Computed values

formula & symmetry & system & method & remark & lattice thermal conductivity at 300 K (perpendicular to c) [W/(m K)] & lattice thermal conductivity at 300 K (along c) [W/(m K)] \\
\hline
indium gallium zinc oxide & R3m, rhombohedral & Al in an interstitial position, ordered model, charge +3, no free-carrier scattering, 1e20 defects/cm³ & r²SCAN + T-matrix and Boltzmann transport & this method missed its lab check on dopants that give free carriers; the defect's scattering is probably a little low; the real, disordered material conducts heat much less well & 16.4 & 11.9 \\